Computed values

Compound; Symmetry; Case; Method; Remark; Result
phosphosilicate glass with one P to eight Si (modelled as Si32P4O74); -; one HF molecule, at one cell's bottleneck, in a ring of 7 Si and 7 O atoms, centred 2.52 Å from the nearest atom of the undisturbed glass, closest contact H to O 1.80 Å; transition-state theory on r2SCAN+rVV10; "not checked against measurements; the glass is a bond-switching model; uncertain by an order of magnitude or more; a real film may be far more permeable"; "log₁₀ gas permeability in mol·m/(m²·s·Pa), that cell, dilute limit, 200 °C -12.4; log₁₀ gas permeability in mol·m/(m²·s·Pa), that cell, dilute limit, 400 °C -13.1; log₁₀ gas permeability in mol·m/(m²·s·Pa), that cell, dilute limit, 900 °C -13.8"
Si-H/NH-terminated β-Si3N4(0001) (6.0 and 6.0 nm⁻², respectively); -; reaction RuO4 → RuO4(H)* (in which the surface's Si-H bond parts, with what it took from the surface in brackets), 1.50 nm² periodic slab, gas held at 10 Pa; transition-state theory on HSE06-D3(BJ)//r2SCAN+rVV10; "r2SCAN+rVV10 missed its lab check on sticking probabilities; an electron probably moves on adsorption; the path was followed in a higher electronic state; with estimated vibrations"; log10 of the rate constant from the adsorbed state in s⁻¹ at 250 °C 9.6
diamond cubic Si; Fd-3m; Bi on Si's site next to Zn on Si's site, net spin 1 μB at charge 0 and 0 μB at charge -1; HISS; such values missed their lab check; PL band width W(0 K) for electron capture by the 0 state 0.17 eV
regular silicon-oxygen bond near the interface of amorphous HfO2 on amorphous SiO2; -; 1.3 Å into the amorphous SiO2 from interface 1, total charge 0, reaction: Si-O + HF → Si-F + H-O; HISS; "one path at one site in one model; an end point may not be fully relaxed; more than one step, with one saddle converged; not checked against measurements"; energy at the top of the minimum-energy path relative to the unreacted neutral site and isolated HF 1.44 eV
CH2C(O)CHNCHO* fragmentation step giving OCHNCHCO* + CH2* on an Cu(111) slab; -; -; harmonic transition-state theory on r2SCAN+rVV10//rev-vdW-DF2; the same calculation in rev-vdW-DF2 missed its lab check on barriers; "log10 of the forward rate constant in s⁻¹ at 200 °C -0.6; log10 of the forward rate constant in s⁻¹ at 300 °C 1.9; log10 of the forward rate constant in s⁻¹ at 400 °C 3.6; log10 of the reverse reaction rate per site in s⁻¹ at unit coverages and 300 °C 12.0"
transition structure for the gas-phase insertion reaction between SiH4 and GeH2 to give GeH3SiH3; -; via the spin-singlet route; ωB97X-D3(BJ); -; "abs(ν_imag) 436 cm⁻¹; sum of Hirshfeld charges on the atoms of the first reactant 0.05 e"
monoclinic hafnium oxide; -; point defect Mn_Hf, charge +2, spin 5/2, about C1 symmetry, nucleus: O with 1 Mn at 2.05 Å and 2 Hf at 2.29 to 2.39 Å, 2.05 Å from the atom with the most spin; r2SCAN on HSE06 geometries; in a test radical the isotropic part was over 25% off the all-electron value; "isotropic part of the ¹⁷O hyperfine tensor -19.7 MHz; anisotropic part b of the ¹⁷O hyperfine interaction (A∥ = a_iso + 2b) -21.4 MHz"
β-ZrF4(100) surface; -; reaction Zr* + F* + C2H6(g) → Zr(C2H5)* + HF(g) at a top Zr atom (originally bonded to 6 F), in-plane supercell area: 1.54 nm2; rev-vdW-DF2//r2SCAN+rVV10; not checked against measurements; energy change on ligand uptake 2.15 eV
gaseous Cu(N2); -; name: (dinitrogen)copper; PBE0-D3(BJ)//ωB97X-D3(BJ); not checked against measurements; "VIE 7.86 eV; adiabatic ionization energy 6.89 eV; EA (vertical) 1.07 eV; EA_adiab 1.10 eV; vertical detachment energy of the anion 1.11 eV"
gaseous HfF2Cl⁻; -; singlet, anion of: chlorodifluorohafnium; ωB97X-D3(BJ); -; "Hirshfeld atomic charge of Hf 0.03 e; Hirshfeld charge on each F atom -0.33 e; Hirshfeld atomic charge of Cl -0.36 e"
parallel heterobilayer of CdBr2 on InSe with AbbA CaB stacking; -; site order bottom to top, uppercase = anion, coherently strained layers; rev-vdW-DF2; not checked against measurements; "ΔV (top vacuum − bottom vacuum) 74.8 mV; rigid-layer shear mode frequency 13.1 cm⁻¹; rigid-layer LBM frequency 24.1 cm⁻¹"
180° DW on (10-10) in wurtzite-type Al0.833Mg0.083Ti0.083N; -; zigzag inversion domain wall IDB*, one random distribution of the alloying elements, 216 sites in the model; LDA on r2SCAN+rVV10 geometries; not checked against measurements; EDW 231 mJ/m²